Calculated properties

With PBE+U, we obtain for LiCrRhO4 in Imma, no. 74 a lattice constant a of 5.952 Å, a lattice constant b of 6.107 Å and a lattice constant c of 8.371 Å.
With r²SCAN+rVV10, we obtain for Pb2SnS2Se in I4mm, no. 107 (+1.5% uniaxial strain along [100]) an energy relative to the unstrained cell of 1.076 meV/atom and a uniaxial stress, positive in tension of 0.879 GPa.
With DFT-PBE, we obtain for CoPd in P3m1, no. 156 (no spin) a volume of 13 Å³/atom.
With PET-OMat-S (machine-learned potential), we obtain for LuRhCo in Imma a volume of 16 Å³/atom.
With DFT (LDA), we obtain for WSi2O6 in C222, no. 21 (remark: doubtful: it includes the strain energy of another functional's geometry) an energy of formation of -2.5 eV/atom.
With MACE-MPA-0 (machine-learned potential), we obtain for TaTi3Si2Ge2 in Pmmm, no. 47 (-1.5% biaxial strain in the (100) plane) a volume of 16 Å³/atom.
Calculations on ordered W0.125Mo0.875 in P2/m, no. 10 (+1.6% biaxial strain in the (100) plane) with EAM (force field) yield an energy relative to the unstrained cell of 11.17 meV/atom and a mean in-plane stress, positive in tension of 7.045 GPa.
Calculations on Mg2CuO3 in Immm, no. 71 (-0.8% uniaxial strain along [010]) with MACE-MPA-0 (machine-learned potential) yield a volume of 10 Å³/atom.